DFT results

With r2SCAN meta-GGA, we obtain for BaMg₂As₂ (space group I4/mmm, tetragonal) (elements: As and Mg) a lowest As–Mg antisite pair formation energy of 4.08 eV.